Calculated properties

the (100) AgScTe₂ surface (P4̄2₁m) (13.4 Å thick layer) was studied in HSE06 hybrid DFT, where its CBM depth below vacuum equals 4.56 eV.
The (010) surface of CdSiN2 (Pna21) (6.7 Å film) was studied in HSE06 hybrid DFT, where its CBM depth below vacuum equals 3.62 eV.
The (100) surface of InAlSb2 (P-4m2) (20.2 Å film) was studied in SOGGA, where its CBM depth below vacuum equals 3.98 eV.
the (101) CaRbCl₃ surface (P4/mbm) (8.7 Å thick layer) was studied in HSE12, where its CBM depth below vacuum equals 1.84 eV.
Within DFT (PBEsol), the (010) wolframite-type MoMgO₄ surface (P2/c) (5.7 Å thick layer) is found to have a CBM depth below vacuum of 3.84 eV.
Within r2SCAN meta-GGA, the (112̄0) ordered Sn₀.₈Ge₀.₂Te surface (R3̄m) (6.6 Å thick layer) (remark: doubtful: the cells may differ in a second way, such as a distortion that only some of them made, so their differences needn't come from the stated change) is found to have a CBM depth below vacuum of 4.34 eV.
Within r2SCAN meta-GGA, the (001) TaGaO₄ surface (C2/m) (6.4 Å thick layer) is found to have a CBM depth below vacuum of 2.69 eV.
Within DFT (PBEsol), the (112̄0) ZnCsAs surface (P6̄m2) (10.6 Å thick layer) is found to have a CBM depth below vacuum of 2.39 eV.
Within r2SCAN meta-GGA, the (100) Be₂RaP₂ surface (I4/mmm) (11.3 Å thick layer) is found to have a CBM depth below vacuum of 3.21 eV.
the (010) CsBF₄ surface (Pnma) (8.7 Å thick layer) was studied in HISS, where its CBM depth below vacuum equals 0.94 eV.
the (101) ZnBaSe₂ surface (P4₂/m) (12.8 Å thick layer) was studied in DFT-LDA, where its CBM depth below vacuum equals 3.11 eV.
the (110) Mg₃BN₃ surface (P4/mmm) (6.5 Å thick layer) was studied in DFT (PBEsol), where its CBM depth below vacuum equals 3.33 eV.
A sheet of SnGeS₃ (P2₁/c) (2-layer-thick film) was studied in HSE06@PBE, where its CBM depth below vacuum equals 3.53 eV.
the (010) Mg₃SSe₂ surface (Cc) (12.4 Å thick layer) was studied in DFT-LDA, where its CBM depth below vacuum equals 3.76 eV.
Within HISS, the (010) Cd₅S₃SeTe surface (Imm2) (6.4 Å thick layer) is found to have a CBM depth below vacuum of 3.71 eV.
Within HSE06 hybrid DFT, the (010) surface of BaZnP (C2/m) (12.5 Å film) (remark: doubtful: this k-mesh is coarse for a metal) is found to have a CBM depth below vacuum of 2.34 eV.
Within DFT-LDA, the (100) ordered Hg₀.₅Zn₀.₅Te surface (Pmn2₁) (6.6 Å thick layer) is found to have a CBM depth below vacuum of 3.99 eV.
Within HSE06 hybrid DFT, a sheet of AlCrSe₃ (P2₁/m) (2-layer-thick film) is found to have a CBM depth below vacuum of 4.53 eV.
A sheet of MoW₂Ta₂S₁₀ (Cm) (1 monolayer) was studied in r²SCAN+D3(BJ), where its CBM depth below vacuum equals 5.66 eV.
Within HISS+SOC, the (110) half-Heusler ZnLiAs surface (4.2 Å thick layer) is found to have a CBM depth below vacuum of 2.39 eV.
Within WC, the (11-20) surface of Al4PAs3 (P3m1) (4.0 Å film) is found to have a CBM depth below vacuum of 3.75 eV.
Within HSE06 hybrid DFT, the (100) Ga₂In₃As₃Sb₂ surface (Imm2) (4.3 Å thick layer) is found to have a CBM depth below vacuum of 3.78 eV.
The (001) surface of YAgSe2 (P-421m) (8.6 Å film) was studied in DFT (PBEsol), where its CBM depth below vacuum equals 3.71 eV.
Within HISS, a sheet of W2S3Te (P2/m) (3 layers) (remark: doubtful) is found to have a CBM depth below vacuum of 3.33 eV.
Within r2SCAN meta-GGA, the (100) VRb₂Cl₃F surface (Immm) (4.2 Å thick layer) (remark: not the ground state) is found to have a CBM depth below vacuum of 1.49 eV.
Within HSE12s, the (100) InPS₂Se₂ surface (C2) (8.8 Å thick layer) is found to have a CBM depth below vacuum of 4.11 eV.
A (110) film of AuBa₂Sb (slab thickness of about 12 Å, indexed in the ordered cell, Sb atoms nearest the surface replaced with As) was studied in MS0, where its CBM depth below vacuum equals 2.23 eV.
the (100) Li₂CsSb surface (Pmmn) (14.3 Å thick layer) was studied in r2SCAN meta-GGA, where its CBM depth below vacuum equals 2.05 eV.
A sheet of CoCl₃ (P3̄1m) (4-layer-thick film) was studied in HSE06 hybrid DFT, where its CBM depth below vacuum equals 4.88 eV.
Within DFT (PBEsol), the (100) surface of BeZn3Te4 (I-42m) (14.9 Å film) is found to have a CBM depth below vacuum of 4.49 eV.
Within TM, the (001) CdPb₄S₅ surface (I4/m) (8.8 Å thick layer) is found to have a CBM depth below vacuum of 3.35 eV.
Within HISS, a sheet of Bi₂Sb₄SeTe₈ (remark: doubtful) is found to have a CBM depth below vacuum of 4.29 eV.